Calculated properties

At the r2SCAN + SOC level, holes in Co2 Se4 Zn1 (space group Fd-3m, cubic) (remark: The undoped crystal's own electrons and holes change the coefficient by 10 μV/K or more up to 10¹⁸ per cm³ at 300 K, up to 10²⁰ at 600 K and up to 10²⁰ at 900 K, and the second set's often at heavier doping and lower temperature too. Those values, of which some even have their sign reversed, hang on the gap, and on giving electrons and holes the same relaxation time. r2SCAN usually makes a gap too narrow. HSE06 gives these bands a gap of 0.91 eV) shows a (PF/τ)_max (300 K) of 8.7 ×10¹⁰ W/(m K² s), a (PF/τ)_max (600 K) of 21 ×10¹⁰ W/(m K² s) and a (PF/τ)_max (900 K) of 31 ×10¹⁰ W/(m K² s).